First-principles data

r2SCAN on HSE06 geometries run on beta-gallium oxide (space group C2/m), complex of an O monovacancy and a C-on-O substitution, charge +1, spin 1/2, on the O site with 3 Ga at a mean 1.91 Å and the O site with 4 Ga at a mean 2.01 Å, about Cs symmetry, nucleus: Ga with 3 O at 1.87 to 1.89 Å and 1 C at 1.94 Å, 1.94 Å from the atom with the most spin (remark: this charge is never the stable one; the isotropic part lacks core polarization; in a test radical the isotropic part was over 25% off the all-electron value) finished: A_iso(⁶⁹Ga) = -123 MHz, ⁶⁹Ga anisotropic hyperfine parameter b (A∥ = a + 2b) = 11.4 MHz
r2SCAN run on AlN (aluminum nitride) (space group P6_3mc), B4 structure, shear plane (0001), shear direction [1-100], other stresses relaxed to a constant 2 GPa hydrostatic tension, stress and strain as increments from the hydrostatic state finished: shear force per unit deformed area at 21% shear strain = 20.0 GPa, shear force per unit deformed area at 24.5% shear strain = 21.5 GPa, shear force per unit deformed area at 28% shear strain = 22.3 GPa, shear force per unit deformed area at 29.6% shear strain = 22.4 GPa, shear force per unit deformed area at 31.5% shear strain = 22.3 GPa, shear force per unit deformed area at 35% shear strain = 19.8 GPa
PBE0-D3(BJ)//ωB97X-D3(BJ) run on unimolecular decomposition of SiH2(CO)(g) to SiH(CO)(g) and H(g) (remark: not checked against measurements) finished: bond dissociation energy at 0 K = 2.83 eV
rev-vdW-DF2 run on CH3NC(CH3)NCH2 adsorbed on the Ru (0001) facet finished: change in zero-point vibrational energy (ZPVE) upon adsorption = 0.05 eV, Bader net charge Q_ads = -0.54 e, ΔWF on adsorption, 1.02 nm² per adsorbate = -1.32 eV, upper end of the adsorbate's harmonic vibrational spectrum = 3063 cm-1
LAK run on interstitial fluorine in an m-ZrO2(010) stack contacted on both sides by TiN(001) electrodes, d = 1.9 Å from the electrode's outermost plane, interface 1, 9.2×10¹³ cm^-2 (remark: one site in one model; the defect moves or rebonds away from this site; only its sign was checked against measurements) finished: change in n-type Schottky barrier height, ΔSBH_n (positive with rising EWF) = 0.07 eV
HSE06 on r2SCAN+rVV10 geometries run on a 5-layer stack of WSe2 in AbA CaC BcB CaC AbA stacking, sites lettered from the bottom, anions in capitals (remark: not checked against measurements) finished: CB edge position (0.56 of the way from the zone centre to K) vs. top vacuum level = -3.652 eV, wavefunction weight on layer 1 from the bottom at the conduction band edge Ec = 6 %, wavefunction weight on layer 2 from the bottom at the conduction band edge Ec = 24 %, wavefunction weight on layer 3 from the bottom at the conduction band edge Ec = 41 %, wavefunction weight on layer 4 from the bottom at the conduction band edge Ec = 24 %, wavefunction weight on layer 5 from the bottom at the conduction band edge Ec = 6 %
LAK on r2SCAN geometries run on low-density a-InGaZnO4 (ρ = 5.53 g/cm³), O atom (bonded to 2 In and 1 Zn; 2.84 Å from the defect) at an O vacancy holding two H (charge +2; as one H on metal and a hydroxyl; the missing O was bonded to 1 In, 1 Ga and 1 Zn; nearest metals Zn at 1.9 Å, In at 2.1 Å, Ga at 2.7 Å, Zn at 3.4 Å and Zn at 3.4 Å) (remark: such values missed their lab check; a learned potential made the glass; the sign means little, as η is near 1) finished: ¹⁷O C_Q = 3.25 MHz
HSE06 (partly with r2SCAN force constants) + T-matrix and Boltzmann transport run on alpha-alumina, Gd-on-Al substitution, neutral defects, 1 × 10²⁰ cm⁻³, directionally averaged (remark: the same calculation in r2SCAN missed its lab check; may not be converged in the phonon mesh) finished: phonon thermal conductivity at 200 K = 35.9 W/m·K, phonon thermal conductivity at 400 K = 18.7 W/m·K, phonon thermal conductivity at 600 K = 13.2 W/m·K
optB88-vdW//r2SCAN+rVV10 run on clean tungsten (110) surface, (cyclopentadienyl)tris(dimethylamido)hafnium adsorbed on a full inhibitor layer of acetylacetone (enol) (bound by Hacac → C5H7O2* + ½ H2; 2.7 per nm²), less one molecule per cell,, 1.48 nm² supercell (remark: not checked against measurements) finished: E_ads of the molecule (negative = bound) = -1.87 eV
r2SCAN+rVV10 run on single Pd atom on free-standing monolayer 1H-WSe2 with a V_WSe6 vacancy complex (one W and its six Se neighbours missing), landing site, 74 atoms in the sheet supercell (remark: the spin state depends on the k-mesh) finished: HOMO level, with the atom-side vacuum level as zero = -5.23 eV, LUMO energy relative to the vacuum level on the atom's side = -4.98 eV
HSE06 on r2SCAN geometries run on GaAs (space group F-43m) doped with Si to 1.4×10²¹ cm⁻³ (6.25% substitution of As), periodically repeated neutral dopants, lattice constants fixed at the undoped r2SCAN values, no SOC (remark: not checked against measurements) finished: energy separation of the L valley from the lowest conduction band minimum in the undoped crystal = 0.414 eV, L-valley energy relative to the conduction band edge (doped minus undoped) = -0.080 eV
r2SCAN-D4//ωB97X-D3(BJ) run on gaseous AuF2⁺, triplet, cation of: gold difluoride (remark: the singlet is spin-contaminated, so the true gap is probably about twice this) finished: electronic energy of the singlet state with respect to the triplet state = 0.06 eV
ωB97M-V//ωB97X-D3(BJ) run on the gas-phase dissociation AlMe3(SMe2)⁺ → AlMe3 + Me2S⁺ (remark: not checked against measurements) finished: fragmentation energy at 0 K = 1.31 eV
ωB97M-V//ωB97X-D3(BJ) run on gas-phase dissociative electron attachment e⁻ + AlH2Et → AlH2 + C2H5⁻ (remark: not checked against measurements) finished: thermochemical onset at 0 K = 3.57 eV
r2SCAN run on amorphous In-Ga-Zn oxide (In:Ga:Zn = 4:1:1), O atom (bonded to 4 In; 3.62 Å from the defect) at interstitial H (charge -1; as a hydroxyl; nearest metals In at 2.4 Å, Zn at 2.5 Å, In at 2.5 Å, In at 2.8 Å and In at 2.9 Å) (remark: not checked against measurements; a learned potential made the glass; metals trap two of the electrons, and in HSE06 such forms are almost never as stable as charge +1; includes a lasting rearrangement of the glass; without the cell's charged background, about 0.2 eV higher per unit of positive charge; with the core hole its sign may differ) finished: O 1s XPS binding energy shift (initial-state approximation) referenced to the mean of all O sites in the defect-free film = -0.07 eV, initial-state O 1s core-level binding energy shift relative to the same atom in the defect-free structure = -0.10 eV
LAK ΔSCF on r2SCAN geometries run on amorphous indium-zinc oxide (1:3 In:Zn), O atom (neighbours Zn at 2.06 Å (which has 3 O), Zn at 2.08 Å (4 O), Zn at 2.09 Å (5 O), In at 2.14 Å (5 O); 2.6 Å from the defect) at an O vacancy holding one H (charge +1; as H on metal; the missing O was bonded to 1 In and 3 Zn; nearest metals Zn at 2.0 Å, Zn at 2.0 Å, In at 2.4 Å, Zn at 2.4 Å and Zn at 3.2 Å) (remark: not checked against measurements; a learned potential made the glass; without the cell's charged background, about 0.2 eV higher per unit of positive charge) finished: XPS chemical shift ΔEb of the O 1s level relative to its mean in the defect-free film = -0.44 eV
r2SCAN+rVV10 run on monoclinic (P21/c) HfO2 with Be on 6.25% of the cation sites and compensating vacancies on 3.12% of the O sites, stress-free, one quasi-random Hf30Be2O62 cell (remark: not checked against measurements) finished: total energy difference with respect to the polar Pca2_1 polymorph = -50.2 meV per formula unit
harmonic transition-state theory on RPBE//rev-vdW-DF2 run on scission of Al(CH3)3I* into Al(CH3)3* and I* on γ-TiAl(110) terminated by Al (remark: only an estimate, as no saddle converged) finished: log10 k_fwd (s⁻¹) at 200 °C = 11.6, log10 k_fwd (s⁻¹) at 300 °C = 12.0, log10 k_fwd (s⁻¹) at 400 °C = 12.3, log₁₀(k_−1/s⁻¹), reverse step, per site with θ = 1 for each reacting adsorbate, T = 300 °C = 11.8
PBE0-D3(BJ) on r2SCAN+rVV10 geometries run on a-SiO2, one HF molecule, deepest energy well in a single cell, centered 2.49 Å from the closest atom of the undisturbed matrix, with a closest contact of 1.60 Å between H and O (remark: not checked against measurements; a learned potential made the glass) finished: ΔE_sol (free gas → dissolved state, negative if exothermic) = -0.36 eV
harmonic transition-state theory on optB88-vdW//rev-vdW-DF2 run on reaction MoF5* + B* → MoF4* + BF* on the Mo(110) surface (remark: the same calculation in rev-vdW-DF2 missed its lab check on barriers; a lower path, on which other bonds change too, may exist) finished: log10 of the forward rate constant in site⁻¹ s⁻¹ at 200 °C and unit coverages = 1.2, log10 of the forward rate constant in site⁻¹ s⁻¹ at 300 °C and unit coverages = 3.3, log10 of the forward rate constant in site⁻¹ s⁻¹ at 400 °C and unit coverages = 4.8, log₁₀(k_−1/s⁻¹), reverse step, per site with θ = 1 for each reacting adsorbate, T = 300 °C = -5.9
ωB97M-V/SMD//B3LYP-D4 with no outer waters run on the aqueous equilibrium [Al(H2O)6]³⁺ + SO3²⁻ ⇌ [Al(HSO3)(OH)(H2O)4]⁺ + H2O, ligand, in any protonation state: sulfite (remark: this method missed its lab check; the method's mean absolute error on like measurements is 8.1 log units) finished: log₁₀ K_bind (25 °C) = 25.6, ΔG°_rxn(25 °C) = -146.4 kJ/mol
optB88-vdW//rev-vdW-DF2 run on CoF on Si-terminated CoSi2(111) (remark: the same calculation in rev-vdW-DF2 missed its lab check; some starts fell apart, so it may be short-lived) finished: ΔEf (vs. Co(s), HF(g), H2(g)) = -0.48 eV
ωB97M-V/SMD//B3LYP-D4 run on aq. Br2 oxidation of Ga(OH)2(H2O)-AsH2 (Ga-As bond, GaAs cluster model), multistep oxidation in 1 M etchant with 3 extra explicit solvent waters (remark: this method missed its lab check; no saddle was found, so a constrained structure stands in for it; includes the metal's uptake of water; the metal may hold too few waters) finished: electronic energy of the first transition state relative to the separated reactants (As-Br forms and Br-Br breaks) = -59.2 kJ/mol, relative electronic energy of TS2 (As–Br bond forming, separated reactants = 0) = -222.2 kJ/mol
r2SCAN+rVV10 run on orthorhombic Pca2_1 Hf0.5Zr0.5O2 with La and Sc on 6.25% and 6.25% of the cation sites and compensating V_O on 3.12% of the O sites, cell and ions relaxed to zero stress, single Hf14Zr14La2Sc2O62 SQS cell (remark: not checked against measurements; the polar phase is strongly distorted) finished: orientationally averaged ε∞ = 4.81
transition-state theory on rev-vdW-DF2//r2SCAN+rVV10 run on a-TiO2 with an OH site density of 4.1 sites/nm², reaction O-[C5H13O2Si]* + MoO2Cl2 → O-MoOCl2(O[C5H13O2Si])* at a full inhibitor layer of trimethoxy(propyl)silane (bound by Si(nPr)(OMe)3 + H* → SiC5H13O2* + CH4O; 2.0 per nm²), 1.46 nm² periodic slab, gas held at 10 Pa (remark: not checked against measurements; an unconfirmed saddle; one patch of a glass that a learned potential made; with estimated vibrations) finished: log k (base 10, k in s⁻¹) for the surface reaction from the adsorbed state at 400 °C = -1.1
r2SCAN on r2SCAN+rVV10 geometries run on O vacancy at the 180° domain wall on (010) in polar orthorhombic (Pca2₁) Hf0.5Zr0.5O2, with the tetragonal pattern kept and the polar layers in register, cations ordered in planes that alternate along c, at +1% biaxial strain across the polar axis, charge 0, defect at (0.25, 0.75, 0.25) of the non-polar parent's cell, 3-fold O site, one defect per 53 Å² of wall, wall moving with oxygen staying in its cation tetrahedron (remark: not checked against measurements) finished: Ea for the wall step through the defect, easier direction = 0.065 eV, energy barrier for the domain wall to step through the defect in the harder direction = 0.066 eV, ΔE_barrier for the DW to pass the defect, overall, easier direction = 0.271 eV, ΔE_barrier for the DW to pass the defect, overall, harder direction = 0.291 eV, Eb of the pristine domain wall (same wall area) = 0.203 eV
r2SCAN run on the Al-terminated θ-CuAl2(110) / 3.3 F atoms per nm² / Al2-terminated θ-CuAl2(110) junction, listed from the bottom up, close-packed rows parallel (remark: an idealized interface) finished: minimum F-Al internuclear distance = 1.78 Å, minimum F-Cu internuclear distance = 3.25 Å
r2SCAN run on HfZrO4 (space group Pc), N on O's site, an ordered alloy, in its lowest form at each charge (remark: not checked against measurements) finished: minimum eigenvalue of the elastic dipole tensor P(q = +1), electron chemical potential at the VBM (positive for a defect that expands the host) = 1.1 eV, median eigenvalue of Pij for q = +1 and EF = Ev (positive = lattice expansion) = 8.0 eV, largest elastic dipole eigenvalue at charge +1, Fermi energy at the valence-band maximum (positive if the lattice expands) = 11.0 eV
BEEF-vdW on rescaled rev-vdW-DF2 geometries run on one Al atom filling a single Si vacancy 4.9 Å beneath the Ni/Si-terminated (111) facet of NiSi, axis convention b < a < c (remark: the same calculation in rev-vdW-DF2 missed its lab check on pure metals) finished: substitution energy of Al for Si relative to bulk Al and bulk Si = -0.13 eV
rev-vdW-DF2//r2SCAN+rVV10 run on originally adsorbate-free Si(100) with buckled dimer rows in p(2×2) order, with 1.7 HF nm⁻² added by adsorption, reaction HF(g) → HF(surface, split or whole), 1.18 nm² surface cell (remark: r2SCAN+rVV10 missed its lab check on metals) finished: mean differential reaction energy over the range from zero to this coverage = -2.84 eV, ΔEr averaged over the coverage interval starting at 0.8 nm⁻² and ending at this coverage = -2.86 eV
RPBE//r2SCAN+rVV10 run on initially bare Cu(110), after adsorbing 16.7 O per nm², reaction O(g) → O(surface), 0.72 nm² cell (remark: r2SCAN+rVV10 missed its lab check; a rebuilt layer, which a real surface needn't reach; r2SCAN+rVV10's magnetism here may be an artefact) finished: mean differential reaction energy over the range from zero to this coverage = -3.89 eV
HSE06 on r2SCAN geometries run on amorphous indium-gallium oxide (1:5 In:Ga), Ga atom (neighbours O at 1.89, 1.91, 1.93, 1.93 and 2.01 Å; nearest metal Ga at 2.87 Å; 3.29 Å from the defect) at an O vacancy holding one H (charge 0; as H on metal; the missing O was bonded to 3 Ga; nearest metals Ga at 1.8 Å, Ga at 1.9 Å, Ga at 2.2 Å, Ga at 3.3 Å and In at 3.9 Å) (remark: not checked against measurements; a learned potential made the glass; the structure isn't a minimum in HSE06; this method's Ga and In couplings were 30 to 70% too small in two measured radicals; the isotropic part lacks core polarization; this form is never the stable one in HSE06) finished: Ga-69 isotropic HFCC = 117 MHz, principal hyperfine parameter Aii(⁶⁹Ga), smallest by absolute value = 112 MHz, ⁶⁹Ga hyperfine tensor eigenvalue of second-largest magnitude = 113 MHz, ⁶⁹Ga hyperfine coupling Azz (largest-magnitude principal value) = 125 MHz